DFT results

1. MoZrHf2N4 in P-6m2, P-6m2 order with 0% unlike pairs: DFT-PBE N(E) within ~0.4 eV of E_F 0.394 states/eV per atom
2. Ni8PtFe3 in Pmmm, +3% biaxial strain in the (100) plane: DFT-PBEsol N(E) within ~0.4 eV of E_F 0.941 states/eV per atom, DOS spin polarization near E_F -55.15 %, maximum local spin moment 2.915 Bohr magnetons, avg. in-plane stress (+ = tension) 6.910 GPa
3. SnSi7C5Ge3 in Pm, +1.5% biaxial strain in the (010) plane, other dimensions held: DFT-PBEsol N(E) within ~0.4 eV of E_F 0.203 states/eV per atom, total energy per atom referenced to zero strain 5.345 meV atom⁻¹, avg. in-plane stress (+ = tension) 4.129 GPa
4. FeCr2Te4 in Fd-3m: DFT-PBEsol N(E) within ~0.4 eV of E_F 0.659 states/eV per atom, DOS spin polarization near E_F 67.97 %, maximum local spin moment 2.779 Bohr magnetons
5. NiCo2PtSi8 in C2/m: DFT-PBEsol N(E) within ~0.4 eV of E_F 0.209 states/eV per atom
6. Ni7Pd2Fe2Mn in P4mm, +2% biaxial strain in the (001) plane: DFT-PBEsol N(E) within ~0.4 eV of E_F 0.824 states/eV per atom, DOS spin polarization near E_F -42.62 %, maximum local spin moment 3.496 Bohr magnetons, total energy per atom referenced to zero strain 6.440 meV atom⁻¹, avg. in-plane stress (+ = tension) 4.297 GPa
7. Ti8N5 in P-4m2: AM05 N(E) within ~0.4 eV of E_F 0.559 states/eV per atom
8. Si2CGe in P3m1: GFN1-xTB (tight binding) N(E) within ~0.4 eV of E_F 0.108 states/eV per atom